Within PBEsol ΔSCF on r2SCAN+rVV10 geometries, a C atom (in C8H20HfN2; bonded to 2 H, N and C; C-N 1.47 Å, C-C 1.53 Å; one of 3 alike) of the adsorbed product of the step O-Hf(NEt2)3* + H → O-Hf(NEt2)2* + HNEt2 (earlier: Hf(NEt2)4 binds at O-H and loses NEt2 as HNEt2) on OH-terminated α-cristobalite SiO2(101) bearing 4.9 single Si–OH groups per square nanometer (adsorbed at a surface density of 0.61 × 10¹⁴ per cm²) (remark: its lab check passed, but had no case like this; the product may have lower forms) is found to have a core-level C 1s binding energy (from the vacuum level of the adsorbate-free surface, calibrated to one measured line) of 290.52 eV.

A C atom (bonded to 2 H, C and P) of intact adsorbed BuPO3H2 on amorphous Al2O3 with a surface OH density of 7.2 nm⁻² (adsorbed at a surface density of 0.45 × 10¹⁴ per cm²) was studied in r2SCAN ΔSCF on r2SCAN+rVV10 geometries (remark: its lab check passed, but had no case like this; one small patch, and a learned potential made the glass; the surface is metastable, as it has a lower form), where its core-level C 1s binding energy (from the vacuum level of the adsorbate-free surface, calibrated to one measured line) equals 290.69 eV.

A C atom (in C5HF6O2; bonded to H and 2 C, and to Si of the surface) of reacted hexafluoroacetylacetone (enol) (split into C5HF6O2 (on N and Si) and H (on N)) on bare β-Si3N4(0001) (coverage 0.67 per nm²) was studied in PBEsol ΔSCF on r2SCAN+rVV10 geometries (remark: its lab check passed, but had no case like this; the surface is metastable, as it has a lower form; other products may be lower), where its core-level C 1s binding energy (from the vacuum level of the adsorbate-free surface, calibrated to one measured line) equals 290.31 eV.

A C atom (bonded to 3 H and C) of intact adsorbed EtOH on bare a-HfO2 (adsorbed at a surface density of 0.84 × 10¹⁴ per cm²) was studied in PBEsol ΔSCF on r2SCAN+rVV10 geometries (remark: its lab check passed, but had no case like this; one small patch, and a learned potential made the glass; at best metastable, as a reacted form is lower), where its core-level C 1s binding energy (from the vacuum level of the adsorbate-free surface, calibrated to one measured line) equals 290.54 eV.

Within PBEsol ΔSCF on r2SCAN+rVV10 geometries, a C atom (bonded to H and 2 C, and to Ru of the surface; C-C 1.44 to 1.48 Å, C-surface Ru 2.17 Å; one of 2 alike) of intact adsorbed Mo(C6H6)2 on clean Ru(0001) surface (adsorbed at a surface density of 0.99 × 10¹⁴ per cm²) (remark: its lab check passed, but had no case like this; partly dissociated, with a bond stretched by over 18%; at best metastable, as a reacted form is lower) is found to have a core-level C 1s binding energy (from the Fermi level, calibrated to one measured line) of 283.95 eV.